With r2SCAN, we obtain for substitutional Ni on the Ru site (Ni_{Ru}) in ruthenium aluminide (Pm-3m, No. 221) (remark: not checked against measurements) a formation energy relative to the most stable Ni site in the extreme Ru-rich limit, where a native defect has zero formation energy of 0.00 eV, a formation energy relative to the most stable Ni site in the extreme Al-rich limit, where a native defect has zero formation energy of 0.00 eV and a relative formation energy of Ni (most stable site = 0) at chemical potentials midway between the two limits of 0.00 eV.
Calculations on substitutional Ni on the Al site (Ni_{Al}) in CuAl (C2/m, No. 12) (the 2d Al site, cell with β = 125°) with r2SCAN (remark: not checked against measurements) yield a formation energy relative to the most stable Ni site in the extreme Cu-rich limit, where a native defect has zero formation energy of 0.71 eV, a formation energy relative to the most stable Ni site in the extreme Al-rich limit, where a native defect has zero formation energy of 1.61 eV and a relative formation energy of Ni (most stable site = 0) at chemical potentials midway between the two limits of 1.16 eV.
Calculations on substitutional Ni on the Si site (Ni_{Si}) in rhodium silicide (Pnma, No. 62) with r2SCAN (remark: not checked against measurements; it's magnetic in only some functionals) yield a formation energy relative to the most stable Ni site in the extreme Rh-rich limit, where a native defect has zero formation energy of 0.00 eV, a formation energy relative to the most stable Ni site in the extreme Si-rich limit, where a native defect has zero formation energy of 4.70 eV and a relative formation energy of Ni (most stable site = 0) at chemical potentials midway between the two limits of 1.60 eV.
With RPBE, we obtain for Ni on Mo's site in Mo3Si (Pm-3n) (remark: not checked against measurements) a formation energy relative to the most stable Ni site in the extreme Mo-rich limit, where a native defect has zero formation energy of 2.31 eV, a formation energy relative to the most stable Ni site in the extreme Si-rich limit, where a native defect has zero formation energy of 0.00 eV and a relative formation energy of Ni (most stable site = 0) at chemical potentials midway between the two limits of 0.57 eV.
With PBEsol, we obtain for substitutional Ni on the Ti site (Ni_{Ti}) in titanium disilicide (Fddd, No. 70) (with a the shortest axis and c the longest) (remark: not checked against measurements) a formation energy relative to the most stable Ni site in the extreme Ti-rich limit, where a native defect has zero formation energy of 1.76 eV, a formation energy relative to the most stable Ni site in the extreme Si-rich limit, where a native defect has zero formation energy of 0.00 eV and a relative formation energy of Ni (most stable site = 0) at chemical potentials midway between the two limits of 0.00 eV.
Calculations on substitutional Ni on the Si site (Ni_{Si}) in tantalum disilicide (P6_222, No. 180) with RPBE (remark: not checked against measurements) yield a formation energy relative to the most stable Ni site in the extreme Ta-rich limit, where a native defect has zero formation energy of 0.00 eV, a formation energy relative to the most stable Ni site in the extreme Si-rich limit, where a native defect has zero formation energy of 2.02 eV and a relative formation energy of Ni (most stable site = 0) at chemical potentials midway between the two limits of 0.00 eV.
With r2SCAN, we obtain for substitutional Ni on the Si site (Ni_{Si}) in molybdenum disilicide (I4/mmm, No. 139) (remark: not checked against measurements; it's magnetic in only some functionals) a formation energy relative to the most stable Ni site in the extreme Mo-rich limit, where a native defect has zero formation energy of 0.00 eV, a formation energy relative to the most stable Ni site in the extreme Si-rich limit, where a native defect has zero formation energy of 4.52 eV and a relative formation energy of Ni (most stable site = 0) at chemical potentials midway between the two limits of 0.09 eV.
Calculations on Ni on Cu's site in CuAl2 (I4/mcm) with r2SCAN (remark: not checked against measurements) yield a formation energy relative to the most stable Ni site in the extreme Cu-rich limit, where a native defect has zero formation energy of 0.00 eV, a formation energy relative to the most stable Ni site in the extreme Al-rich limit, where a native defect has zero formation energy of 0.00 eV and a relative formation energy of Ni (most stable site = 0) at chemical potentials midway between the two limits of 0.00 eV.
With r2SCAN, we obtain for Ni on Al's site in Ru2Al3 (I4/mmm) (the 4e Al site) (remark: not checked against measurements; it's magnetic in only some functionals) a formation energy relative to the most stable Ni site in the extreme Ru-rich limit, where a native defect has zero formation energy of 0.00 eV, a formation energy relative to the most stable Ni site in the extreme Al-rich limit, where a native defect has zero formation energy of 2.80 eV and a relative formation energy of Ni (most stable site = 0) at chemical potentials midway between the two limits of 1.02 eV.
Calculations on substitutional Ni on the W site (Ni_{W}) in tungsten disilicide (I4/mmm, No. 139) with r2SCAN (remark: not checked against measurements) yield a formation energy relative to the most stable Ni site in the extreme W-rich limit, where a native defect has zero formation energy of 4.67 eV, a formation energy relative to the most stable Ni site in the extreme Si-rich limit, where a native defect has zero formation energy of 0.00 eV and a relative formation energy of Ni (most stable site = 0) at chemical potentials midway between the two limits of 0.54 eV.
With RPBE, we obtain for substitutional Ni on the Al site (Ni_{Al}) in titanium trialuminide (I4/mmm, No. 139) (the 2b Al site, D022 structure) (remark: not checked against measurements; it's magnetic in only some functionals) a formation energy relative to the most stable Ni site in the extreme Al-rich limit, where a native defect has zero formation energy of 1.98 eV, a formation energy relative to the most stable Ni site in the extreme Ti-rich limit, where a native defect has zero formation energy of 0.58 eV and a relative formation energy of Ni (most stable site = 0) at chemical potentials midway between the two limits of 0.78 eV.